Simulation summary

r²SCAN gives an O vacancy with 2 N in place of 2 O beside it near the interface of amorphous HfO2 on amorphous SiO2 (1.2 Å into the amorphous HfO2 from interface 1) (remark: one site in one model; involves a charge at which two N have bonded as N2 or its anion; the defect moves or rebonds away from this site; an unsure charge correction; the same calculation in HSE06 missed its lab check) a defect level (+6/+5) above EV of a-HfO2 of 0.90 eV.
TASK predicts that H_i point defect near the interface of a-HfO2 on a-Al2O3 (2.7 Å from interface 1 in a-HfO2, bonded to 1 O for q = +1 and to 2 Hf for q = -1) (remark: one site in one model; a metastable level in HSE06; the H stays a proton, with its electrons on the stack's own atoms; the same calculation in HSE06 missed its lab check) has a defect level (0/-1) above EV of a-HfO2 of 1.27 eV.